First-principles data

Au₅Cu₃ (space group P4/mmm) by GGA-PBEsol -> density of states within about 0.2 eV of the Fermi energy 0.306 states/eV per atom
MgZnSeTe (space group R3m) by r²SCAN -> average volume per atom 27.6 Å³/atom
LiIO3 (space group P63) by HSE06+BSE -> lowest direct exciton binding energy 1.073 eV, EX (lowest bright state) 4.240 eV, index of refraction at 589 nm (excitons included) 2.091; vs expt.: refractive index 1.86 (single crystal)
ordered AlP₀.₅Sb₀.₅ (space group R3m), at 1 GPa by r²SCAN -> lowest optical-branch frequency at the BZ center (negative for an imaginary mode) 45.78 1/cm, average lattice thermal conductivity at 300 K 25.39 W/(m·K), phonon thermal conductivity perpendicular to the c-axis at 300 K 30.98 W/(m·K), mean phonon thermal conductivity κph at 300 K, excluding phonon-isotope scattering 25.68 W/(m·K)
Ti₃Ge₅As (space group C2) by HISS -> average volume per atom 15.3 Å³/atom
AlSnS₂ (space group I4/mcm) by r²SCAN -> average volume per atom 23.8 Å³/atom
CaYAg₂Ge₂ (space group P3̄m1) by GGA-PBEsol -> bulk modulus B0 67 GPa
Ba₂ScAgO₄ (space group P4/mmm) by GGA-PBEsol (remark: without LO-TO splitting) -> top zone-centre optical mode 616 1/cm